Simulation summary

α-cristobalite SiO2(101) with a single-silanol density of 4.9 nm⁻², band of the wag of CH2 bonded to two C (one mode per cell) at the reacting site after the step O-H* + Si(nPr)Cl3 → O-Si(nPr)Cl2* + HCl, 1.6 nm² cell | r2SCAN+rVV10 (remark: not checked against measurements; the product may have lower forms) | infrared intensity per cell for polarization perpendicular to the surface 0.0 km/mol
polar orthorhombic (Pca21) ZrO2 with Te on 6.25% of the cation sites, stress-free, one quasi-random Zr30Te2O64 cell, uniform polarization reversal with the polar and spacer layers swapping roles | r2SCAN+rVV10 (remark: this method missed its lab check; the saddle didn't fully converge; another path to the same state is lower; real films switch at far lower fields) | intrinsic coercive field from max. dE/dP along the path, forward switching 16.3 MV/cm | intrinsic coercive field from the maximum slope of the switching path, backward 16.4 MV/cm
gaseous ReI⁺, sextet, cation of: rhenium monoiodide | ωB97X-D3(BJ) | ZPVE 0.016 eV | harmonic frequency 256 cm^-1
gas-phase dissociation MoCl3(OMe)⁻ → MoCl2(OMe) + Cl⁻ | ωB97M-V//ωB97X-D3(BJ) (remark: not checked against measurements) | ΔE_diss(0 K) 2.22 eV
free pair of neutral nitrogen and lutetium atoms, lowest electronic state found, spin-unrestricted | scalar-relativistic r2SCAN (remark: spin-contaminated, so the true ground state's may differ) | net number of unpaired electrons at 0.2 Å 0.00 | net number of unpaired electrons at 0.25 Å 0.00 | net number of unpaired electrons at 0.3 Å 0.00 | net number of unpaired electrons at 0.35 Å 0.00 | net number of unpaired electrons at 0.4 Å 0.00 | net number of unpaired electrons at 0.45 Å 0.00
wurtzite GaN doped with 8.33% Sc on the cation sites, (0001) film at -1% biaxial strain, one quasi-random Ga44Sc4N48 cell, single domain | DFT-PBEsol (remark: not checked against measurements) | C11 334 GPa | C12 143 GPa | C13 108 GPa | C33 356 GPa | C44 82 GPa
decomposition of surface-bound CF3C(O)CC(CF3)O to surface-bound CF2C(O)CC(CF3)O and fluorine adatom on Rh(211) | rev-vdW-DF2 (remark: not checked against measurements) | surface reaction energy ΔE, each adsorbate in its own cell -0.87 eV
La3Ru8B6 (Fmmm), r2SCAN structure, axes a < b < c | PBEsol + Boltzmann transport with a constant mean free path (remark: the same calculation in r2SCAN missed its lab check; a component's sign depends on the scattering that is assumed) | ordinary low-field Hall coefficient R_H for B ∥ a at 295 K (negative for electrons) 0.066 ×10⁻¹⁰ m³/C | ordinary Hall coefficient R_0 at 295 K in a weak field parallel to b (negative for electron-like carriers) 3.09 ×10⁻¹⁰ m³/C | normal Hall coefficient at 295 K in a weak magnetic field parallel to c (negative for n-type conduction) -0.764 ×10⁻¹⁰ m³/C | ordinary ⟨R_H⟩ (295 K, B → 0, orientation average) 0.798 ×10⁻¹⁰ m³/C